polar orthorhombic (Pca21) ZrO2 with Al on 6.25% of the cation sites, Ge on 3.12% of the cation sites and compensating vacancies on 1.56% of the O sites, stress-free, one quasi-random Zr29Al2GeO63 cell by HSE (remark: not checked against measurements; the polar phase is strongly distorted) → computed energy gap (counting any defect levels) 5.25 eV
layered hexagonal GaN alloyed with Sc (41.7% of the cation sublattice), flat layers imposed, pinned to the wurtzite polymorph's (0001) surface mesh, biaxial in-plane strain of +3%, cation disorder from a single Ga$_{28}$Sc$_{20}$N$_{48}$ SQS by HSE06 on r2SCAN+rVV10 geometries (remark: this method missed its lab check) → computed energy gap (counting any defect levels) 2.89 eV
zinc blende GaN with B on 8.33% of the cation sites, stress-free, one quasi-random Ga44B4N48 cell by HSE06 on r2SCAN+rVV10 geometries (remark: this method missed its lab check) → computed energy gap (counting any defect levels) 3.30 eV
polar orthorhombic (Pca21) ZrO2 with Sr on 3.12% of the cation sites and compensating vacancies on 1.56% of the O sites, (111) film at 0% biaxial strain, one quasi-random Zr31SrO63 cell, uniform polarization reversal with the polar and spacer layers swapping roles by HSE06 on r2SCAN+rVV10 geometries → computed energy gap (at the transition state) 5.26 eV
polar orthorhombic (Pca21) ZrO$_2$ with Ba on 3.12% of the cation sites and compensating vacancies on 1.56% of the O sites, (001)-oriented film at -3% biaxial strain, single Zr$_{31}$BaO$_{63}$ special quasirandom structure by LDA (remark: not checked against measurements) → computed energy gap (counting any defect levels) 3.67 eV
(Mg, Hf)-codoped w-GaN with Mg on 12.5% and Hf on 12.5% of cation sites, zero pressure, one Ga$_{36}$Mg$_6$Hf$_6$N$_{48}$ SQS by GGA-PBEsol (remark: the same calculation in HSE06 missed its lab check) → computed energy gap (counting any defect levels) 1.57 eV
wurtzite Zn$_{0.67}$Mg$_{0.33}$O doped with Sc (4.17% of cation sites), charge-compensated by cation vacancies (2.08% of cation sites), zero pressure, one Zn$_{29}$Mg$_{16}$Sc$_2$O$_{48}$ SQS by HSE (remark: this method missed its lab check) → computed energy gap (counting any defect levels) 3.00 eV
wurtzite ZnO alloyed with Be at 8.33% of the cation sites, (0001)-oriented film at +1% biaxial strain, single Zn$_{44}$Be$_4$O$_{48}$ special quasirandom structure by HSE06 on r2SCAN+rVV10 geometries (remark: this method missed its lab check) → computed energy gap (counting any defect levels) 2.81 eV
polar orthorhombic (Pca21) ZrO2 with Se on 1.56% of the anion sites, fully relaxed Zr$_{32}$O$_{63}$Se supercell by r²SCAN (remark: not checked against measurements) → computed energy gap (counting any defect levels) 3.24 eV
tetragonal HfO$_2$ in P42/nmc with Sn at 6.25% of the cation sites and uncompensated O vacancies at 3.12% of the O sites, zero pressure, one Hf$_{30}$Sn$_2$O$_{62}$ SQS by HSE06 on r2SCAN+rVV10 geometries (remark: not checked against measurements) → computed energy gap (counting any defect levels) 3.98 eV
samarium-doped ZrO$_2$, monoclinic P21/c polymorph, 18.8% cation-site substitution, 4.69% of O sites vacant as compensation, zero pressure, one Zr$_{26}$Sm$_6$O$_{61}$ SQS by HSE06 on r2SCAN+rVV10 geometries (remark: not checked against measurements; 4f levels left out) → computed energy gap (counting any defect levels) 5.21 eV
rutile TiO$_2$ supercell (16 formula units) containing 1 oxygen vacancy and 2 Al substituting for Ti, lowest arrangement found, (101) film at 0% biaxial strain, space group Fmm2 by HSE06 on r2SCAN+rVV10 geometries (remark: not checked against measurements; functionals give different space groups; for one orientation of the dopants) → computed energy gap 3.51 eV
polar orthorhombic (Pca21) ZrO2 with Ge on 12.5% of the cation sites, with the dopants filling adjacent cation planes in turn, normal to the polar phase's a axis, stress-free, Zr28Ge4O64 cell by HSE (remark: not checked against measurements) → computed energy gap (counting any defect levels) 5.16 eV
(Al, F)-codoped HfO$_2$ in the antipolar Pbca structure (12.5% cation and 6.25% anion substitution, respectively), zero pressure, one Hf$_{28}$Al$_4$O$_{60}$F$_4$ SQS by HSE06 on r2SCAN+rVV10 geometries (remark: not checked against measurements) → computed energy gap (counting any defect levels) 5.88 eV
wurtzite AlN with Ga on 8.33% of the cation sites and La on 8.33% of the cation sites, stress-free, one quasi-random Al40Ga4La4N48 cell by r²SCAN (remark: the same calculation in HSE06 missed its lab check) → computed energy gap (counting any defect levels) 2.92 eV
antipolar orthorhombic (Pbca) HfO2 with La on 6.25% of the cation sites and compensating vacancies on 1.56% of the O sites, with the dopants filling adjacent cation planes in turn, normal to the polar phase's c axis, fully relaxed Hf$_{30}$La$_2$O$_{63}$ supercell by r²SCAN (remark: not checked against measurements) → computed energy gap (counting any defect levels) 3.85 eV
antipolar o-ZrO$_2$ (Pbca) containing 12.5 cation% Si in successively filled adjacent cation layers perpendicular to [010] of the polar phase, fully relaxed Zr$_{28}$Si$_4$O$_{64}$ supercell by HSE06 on r2SCAN+rVV10 geometries (remark: not checked against measurements) → computed energy gap (counting any defect levels) 4.84 eV
wurtzite GaN alloyed with B at 16.7% of the cation sites, (0001)-oriented film at +1% biaxial strain, single Ga$_{40}$B$_8$N$_{48}$ special quasirandom structure by GGA-PBEsol (remark: the same calculation in HSE06 missed its lab check) → computed energy gap (counting any defect levels) 2.29 eV
the 180° domain wall on (31-40) in wurtzite GaN, an IDB* with a kink every 3½ cells, whose step moves those kinks, at -1% biaxial strain across the polar axis by HSE06 on r2SCAN+rVV10 geometries (remark: not checked against measurements; small changes of the gap are unreliable) → computed energy gap (of a single domain, on the supercell's k-mesh) 3.28 eV, computed energy gap (with the walls, on the supercell's k-mesh) 3.34 eV, valence band maximum relative to that of a single domain -0.02 eV, conduction band offset relative to a single domain 0.04 eV
wurtzite GaN alloyed with Lu at 33.3% of the cation sites, (0001)-oriented film at +3% biaxial strain, single Ga$_{32}$Lu$_{16}$N$_{48}$ special quasirandom structure by HSE06 on r2SCAN+rVV10 geometries (remark: this method missed its lab check) → computed energy gap (counting any defect levels) 2.75 eV
tetragonal (P42/nmc) Hf0.5Zr0.5O2 with Sr on 3.12% of the cation sites and compensating vacancies on 1.56% of the O sites, clamped to the polar phase's (111) plane at +2% biaxial strain, in its own lowest orientation, one quasi-random Zr16Hf15SrO63 cell by HSE06 on r2SCAN+rVV10 geometries (remark: not checked against measurements; the tetragonal cell is distorted, and is tetragonal only on average) → computed energy gap (counting any defect levels) 5.67 eV
180° domain wall on the (11-20) plane in wurtzite ZnS, armchair polarity-inversion boundary at +2% biaxial strain across the c axis by r2SCAN+rVV10 (remark: not checked against measurements; small changes of the gap are unreliable) → computed energy gap (of a single domain, on the supercell's k-mesh) 2.67 eV, computed energy gap (with the walls, on the supercell's k-mesh) 2.65 eV, valence band maximum relative to that of a single domain 0.03 eV, conduction band offset relative to a single domain 0.02 eV
cerium-doped tetragonal-phase Hf$_{0.5}$Zr$_{0.5}$O$_2$ (P42/nmc), doping level 12.5% of cation sites, in-plane lattice fixed to the polar phase's (111) plane at 0% biaxial strain, most stable orientation of this phase, one Hf$_{14}$Zr$_{14}$Ce$_4$O$_{64}$ special quasirandom structure by HSE06 on r2SCAN+rVV10 geometries (remark: not checked against measurements; the tetragonal cell is distorted, and is tetragonal only on average) → computed energy gap (counting any defect levels) 3.97 eV
Zr-alloyed polar Pca2₁ HfO$_2$ with Zr on 25% of cation sites, zero pressure, one Hf$_{24}$Zr$_8$O$_{64}$ SQS by HSE → computed energy gap (counting any defect levels) 5.84 eV
tetragonal P42/nmc Hf$_{0.5}$Zr$_{0.5}$O$_2$ with La substituting 12.5% of the cation sites and charge-compensating vacancies on 3.12% of the O sites, in-plane lattice fixed to the polar phase's (111) plane at 0% biaxial strain, most stable orientation of this phase, one Hf$_{14}$Zr$_{14}$La$_4$O$_{62}$ special quasirandom structure by r²SCAN (remark: not checked against measurements; the tetragonal cell is distorted, and is tetragonal only on average) → computed energy gap (counting any defect levels) 4.42 eV
rutile modification of TiO$_2$, coherent (100) epilayer on MoO$_2$ substrate, SG C2 by DD-PBE0 on r2SCAN+rVV10 geometries (remark: not checked against measurements) → computed energy gap 3.34 eV
tetragonal (P42/nmc) ZrO2 with In on 6.25% of the cation sites and Nb on 6.25% of the cation sites, stress-free, one quasi-random Zr28In2Nb2O64 cell by r2SCAN+rVV10 (remark: not checked against measurements) → computed energy gap (counting any defect levels) 3.75 eV
rutile TiO2 with 3 Ga for Ti and 1 interstitial Ga in 12 formula units, lowest arrangement found, stress-free, space group P1 by HSE06 on r2SCAN+rVV10 geometries (remark: not checked against measurements; the rutile cell can't hold a distortion that may lower it) → computed energy gap 3.75 eV
anatase polymorph of TiO$_2$ with 1 Y and 1 Ta incorporated substitutionally at Ti sites for every 8 formula units, most favorable arrangement found, P1 symmetry, no external stress by HSE06 on r2SCAN+rVV10 geometries (remark: not checked against measurements) → computed energy gap 3.66 eV
layered hexagonal AlN alloyed with Er (33.3% of the cation sublattice), flat layers imposed, zero pressure, one Al$_{32}$Er$_{16}$N$_{48}$ SQS by HSE06 on r2SCAN+rVV10 geometries (remark: this method missed its lab check; 4f levels left out) → computed energy gap (counting any defect levels) 2.53 eV
a 5-layer stack of BN in Ab Ba Ac Cb Bc stacking, sites lettered from the bottom, anions in capitals by HSE06 on r2SCAN+rVV10 geometries (remark: not checked against measurements) → computed energy gap 5.40 eV
Y-doped rocksalt Zn$_{0.67}$Mg$_{0.33}$O with Y on 4.17% of cation sites and charge-compensating cation vacancies on 2.08%, zero pressure, one Zn$_{29}$Mg$_{16}$Y$_2$O$_{48}$ SQS by HSE06 on r2SCAN+rVV10 geometries (remark: this method missed its lab check) → computed energy gap (counting any defect levels) 3.53 eV